Simulation summary

DFT-r2SCAN run on LaCuTe in P-6m2 finished: ρ0λ along c = 81.46 10⁻¹⁶ Ω m²
DFT-r2SCAN run on Sc2TiN2 in R-3m, on the lattice of Sc2ZrN2 finished: ρ0λ along c = 93.77 10⁻¹⁶ Ω m²
DFT-r2SCAN run on CoPTa4 in I422 finished: ρ0λ along c = 44.01 10⁻¹⁶ Ω m²
DFT-PBEsol run on CdSnZn in P63mc, with the lattice vectors of MgZnSn finished: ρ0λ along c = 13.72 10⁻¹⁶ Ω m²